formula; symmetry; theory; G_VRH [GPa]; polycrystalline Young's modulus (Hill) [GPa]; C11 [GPa]; C12 [GPa]; C13 [GPa]; C33 [GPa]
Cu3CoPtNi; P4mm; SevenNet-l3i5 (machine-learned potential); 47.67; 130.1; 254.2; 112.4; 154.8; 153.6